Calculated properties

HSE06 run on Ca2Pd2Zn (Immm) finished: lowest optical phonon at the zone centre (negative if imaginary) = 96.35 cm⁻¹
HSE06 run on Al₉NiRu₂Ta₄ (P4mm) finished: density of states within about 0.4 eV of the Fermi level = 0.455 states/eV per atom, shear modulus (Hill average) = 75.93 GPa, Young's modulus (Hill average) = 197.7 GPa, elastic constant C11 = 246.6 GPa, elastic constant C12 = 131.0 GPa, elastic constant C13 = 128.3 GPa
GGA-PBEsol run on BiBaN₃ (Pm-3m) finished: lowest optical phonon at the zone centre (negative if imaginary) = -99.91 cm⁻¹
HSE06 run on Pd₃Ir (Pm-3m) finished: calculated band gap = 0.0 eV